Calculated properties

Crystal & Space group & Case & Functional & Remark & Surface energy [J/m²] & experiment \\
\hline
ReSTe(0 0 1) & F$\bar{4}$3m & 15.3 Å film & SevenNet-0+D3(BJ) (machine-learned potential) & - & 0.6 & - \\
body-centered cubic gold(1 1 1) & - & 9.4 Å film & LDA & doubtful: it includes the strain energy of another functional's geometry & 1.4 & Au (Fm-3m): mean surface energy = 1.37 J/m² (in ultra high vacuum or helium) \\
sodium molybdenum selenide (NaMo$_3$Se$_3$) & P6$_3$/m & (0001)-oriented surface, 9.0 Å film & GGA-PBE & - & 0.9 & - \\
sodium copper selenide (NaCuSe) & P4/nmm & (1 0 0)-oriented surface, 4.0 Å film & r²SCAN & - & 0.5 & - \\
nickel zinc selenide (NiZnSe$_2$) & R$\bar{3}$m & (11$\bar{2}$0)-oriented surface, 5.4 Å film & GGA-PBE & - & 0.6 & - \\
ZrO$_2$ (zirconia) & P4$_2$/nmc & (1 0 0)-oriented surface, 9.1 Å film & MACE-MPA-0 (machine-learned potential) & - & 1.3 & ZrO2 (tetragonal, P42/nmc): mean surface energy = 0.9 J/m² (nanostructure, surface enthalpy, nanocrystalline samples, area from XRD crystallite size, oxide melt solution calorimetry) \\
Si$_2$C (disilicon carbide) & Imm2 & (1 0 0)-oriented surface, 8.1 Å film & PET-MAD-S 1.6 (machine-learned potential) & - & 1.8 & - \\
hafnium niobium vanadium carbide (HfNb$_2$VC$_4$) & R3m & (11$\bar{2}$0)-oriented surface, 7.9 Å film & r²SCAN & - & 3.2 & - \\
MoSi & P213 & (001) surface, 4.8 Å film & LDA & doubtful: it includes the strain energy of another functional's geometry & 2.5 & - \\
InGaAlP3 & P3m1 & (11-20) surface, 4.0 Å film & PET-OMAD-S+D3(BJ) (machine-learned potential) & - & 0.9 & - \\
TiO2(B) & C2/m & (100) surface, 11.6 Å film & GGA-PBE & - & 1.3 & TiO2 (rutile, P42/mnm): mean surface energy = 2.2 J/m² (surface enthalpy) \\
SnGeSeTe(11$\bar{2}$0) & R3m & 10.6 Å film & MACE-MPA-0 (machine-learned potential) & - & 0.3 & - \\
rock-salt scandium bismuthide(0 0 1) & Fm$\bar{3}$m & 15.0 Å film & SevenNet-0 (machine-learned potential) & - & 0.5 & - \\
InSn intermetallic & C2/m & (0 1 0)-oriented surface, 5.7 Å film & AM05 & doubtful: it includes the strain energy of another functional's geometry & 0.4 & - \\
In & Im-3m & (110) surface, 8.1 Å film & PET-MAD-S 1.6 (machine-learned potential) & - & 0.3 & In (I4/mmm): mean surface energy = 0.6 J/m² \\
W$_5$Mo$_2$ intermetallic & Fmmm & (1 0 0)-oriented surface, 4.7 Å film & GGA-PBEsol & - & 4.1 & - \\
cadmium mercury sulfide (CdHgS$_2$) & R3m & (11$\bar{2}$0)-oriented surface, 8.4 Å film & SevenNet-0 (machine-learned potential) & - & 0.2 & - \\
Al$_2$Cu intermetallic & Immm & (0 0 1)-oriented surface, 4.1 Å film & GGA-PBEsol & - & 1.2 & - \\
Sn$_2$Pb$_3$S$_2$Se$_3$(11$\bar{2}$0) & R$\bar{3}$m & 8.6 Å film & GGA-PBEsol & doubtful: it includes the strain energy of another functional's geometry & 0.4 & - \\
ε-iron monosilicide(0 0 1) & P2$_1$3 & 8.8 Å film & SCAN & doubtful: it includes the strain energy of another functional's geometry & 2.9 & - \\
BeTe (beryllium telluride) & F$\bar{4}$3m & (1 1 0)-oriented surface, 5.9 Å film & r2SCAN+D4 & - & 0.6 & - \\
alpha-quartz SiO2 & P3221 & (0001) surface, 12.7 Å film & SevenNet-l3i5 (machine-learned potential) & - & 2.2 & SiO2 (quartz, P3121): mean surface energy = 0.78 J/m² (powder) \\
IrO2 & P42/mnm & (100) surface, 4.5 Å film & vdW-DF-cx & doubtful: it includes the strain energy of another functional's geometry & 2.3 & - \\
MgSiO$_3$ (magnesium metasilicate) & C2/m & (1 0 0)-oriented surface, 10.3 Å film & GGA-PBE & doubtful: it includes the strain energy of another functional's geometry & 0.8 & - \\